First-principles data

* ZnO (wurtzite), Li content 8.33% and Al content 8.33% of cation sites, stress-free, one quasi-random Zn40Li4Al4O48 cell, single domain: r2SCAN+rVV10 clamped-ion term e33^(0) -0.58 C/m², internal-relaxation part of the piezoelectric stress coefficient e33 1.86 C/m², clamped-ion elastic constant C33 310 GPa
* polar Pca2₁ phase of HfO₂ with 6.25 cat.% Bi and compensating vacancies on 1.56% of O sites, stress-free, one quasi-random Hf30Bi2O63 cell, single domain, axis 1 the long one and 3 along the polarization as counted from fluorite: r2SCAN+rVV10 clamped-ion term e33^(0) 0.63 C/m², internal-relaxation part of the piezoelectric stress coefficient e33 -1.96 C/m², clamped-ion elastic constant C33 436 GPa
* GaN (wurtzite), Mg content 33.3% and Nb content 16.7% of cation sites, stress-free, one quasi-random Ga24Mg16Nb8N48 cell, single domain: r2SCAN+rVV10 clamped-ion term e33^(0) -0.69 C/m², internal-relaxation part of the piezoelectric stress coefficient e33 2.48 C/m², clamped-ion elastic constant C33 370 GPa
* wurtzite Al₀.₆₇Sc₀.₃₃N doped with 16.7% In on the cation sites, stress-free, one quasi-random Al24Sc16In8N48 cell, single domain: r2SCAN+rVV10 clamped-ion term e33^(0) -0.60 C/m², internal-relaxation part of the piezoelectric stress coefficient e33 2.87 C/m², clamped-ion elastic constant C33 346 GPa
* polar orthorhombic (Pca21) HfO2 with Sc on 6.25% of the cation sites and compensating vacancies on 1.56% of the O sites, (001) film at +3% biaxial strain, one quasi-random Hf30Sc2O63 cell, single domain, axis 1 the long one and 3 along the polarization as counted from fluorite: r2SCAN+rVV10 clamped-ion term e33^(0) 0.51 C/m², internal-relaxation part of the piezoelectric stress coefficient e33 -2.86 C/m², clamped-ion elastic constant C33 417 GPa
* AlN (wurtzite), Zn content 6.25% and Mo content 2.08% of cation sites, stress-free, one quasi-random Al44Zn3MoN48 cell, single domain: r2SCAN+rVV10 clamped-ion term e33^(0) -0.48 C/m², internal-relaxation part of the piezoelectric stress coefficient e33 2.03 C/m², clamped-ion elastic constant C33 461 GPa
* polar orthorhombic (Pca21) Hf0.5Zr0.5O2 with Yb on 6.25% of the cation sites and compensating vacancies on 1.56% of the O sites, stress-free, one quasi-random Hf15Zr15Yb2O63 cell, single domain, axis 1 the long one and 3 along the polarization as counted from fluorite: r2SCAN+rVV10 clamped-ion term e33^(0) 0.60 C/m², internal-relaxation part of the piezoelectric stress coefficient e33 -1.97 C/m², clamped-ion elastic constant C33 431 GPa
* GaN (wurtzite), Mg content 6.25% and Mo content 2.08% of cation sites, stress-free, one quasi-random Ga44Mg3MoN48 cell, single domain: r2SCAN+rVV10 clamped-ion term e33^(0) -0.83 C/m², internal-relaxation part of the piezoelectric stress coefficient e33 1.69 C/m², clamped-ion elastic constant C33 447 GPa